First-principles data

Calculations on an O atom (bonded to 1 Ga and 3 Zn at 1.87 to 2.14 Å) in non-crystalline In–Ga–Zn oxide with [In]:[Ga]:[Zn] = 1:3:6 (defect-free, quenched sample 2) with r2SCAN with semicore states (remark: such values missed their lab check; a learned potential made the glass) yield an oxygen-17 quadrupolar coupling C_Q of 2.26 MHz.

With r2SCAN with HSE06 band edges, we obtain for the C$_{\mathrm{i}}$ defect in ordered Hf$_{0.5}$Zr$_{0.5}$O$_{2}$ (P2$_{1}$) (an ordered alloy) (remark: a lower state may be missing; a charge may not be stable; the host's gap may be too narrow) a (+/2+) level relative to the valence band maximum of 3.17 eV, a (+/2+) level's depth below the conduction band minimum of 2.53 eV, a (0/+) level relative to the valence band maximum of 3.26 eV, a (0/+) level's depth below the conduction band minimum of 2.45 eV, a (-/0) level relative to the valence band maximum of 3.39 eV and a (-/0) level's depth below the conduction band minimum of 2.31 eV.

Calculations on SiMe3Cl adsorbed on β-Si3N4(0001) with 6.0 NH2 and 6.0 NH per nm² (coverage 0.67 per nm², intact) with RPA+rSE@PBEsol//r2SCAN+rVV10 (remark: not checked against measurements) yield an adsorption energy E$_{ads}$ (negative = exothermic) of -0.40 eV.

With r2SCAN-D4/SMD//B3LYP-D4, we obtain for the aqueous cleavage of the Si-O bond of Si(OSi(OH)3)(OH)2-OSi(OH)3 (a cluster model of SiO2) by HF with H3O⁺ (3 further explicit waters, etchant at 1 mol/L, its parts already together, an alternative to the lowest path found, associative path) (remark: this method missed its lab check) an activation free energy at 25 °C (largest rise from the reactants or any earlier minimum) of 50.2 kJ/mol.

Calculations on SiO* → O* + Si* on Si-terminated tetragonal WSi$_{2}$(112) with harmonic transition-state theory on r2SCAN+rVV10//rev-vdW-DF2 (remark: the same calculation in rev-vdW-DF2 missed its lab check on barriers; the surface itself rearranges) yield a 300 °C reverse rate constant per site at unit coverages, log10(k/s⁻¹) of 9.2.

Calculations on breakdown of CCCC already adsorbed on Al/Rh-terminated RhAl(110) into CCC* and adsorbed C with rev-vdW-DF2 (remark: this method missed its lab check) yield an E$_{TS}$ − E$_{IS}$, with the adsorbed reactant as initial state of 2.33 eV.

With DD-RSH-CAM, we obtain for the In$_{\mathrm{Si}}$ defect in ordered Ge$_{0.25}$Si$_{0.75}$ (P$\bar{4}$m2) (an ordered alloy, on the 2g site with 2 Si + 2 Ge neighbours at a mean 2.38 Å) a d$_{NN}$(In–Si) at q = 0 of 2.52 angstrom, an off-centre displacement of the In atom at charge 0 of 0.05 angstrom, a d$_{NN}$(In–Si) at q = -1 of 2.53 angstrom and an off-centre displacement of the In atom at charge -1 of 0.02 angstrom.

Calculations on a C atom (in C9H24HfN3; bonded to 3 H and C; one of 3 alike) of the adsorbed product of the step Hf(NEtMe)4 → Hf(NEtMe)3* + NEtMe* on pristine (10$\bar{1}$0)-oriented slab of wurtzite-phase ZnO (coverage 0.75 per nm²) with PBEsol ΔSCF on r2SCAN+rVV10 geometries (remark: not checked against measurements; the product may have lower forms) yield a shift in C 1s binding energy from that of C bonded to 3 H and another C in tetrakis(ethylmethylamino)hafnium vapour of -0.06 eV.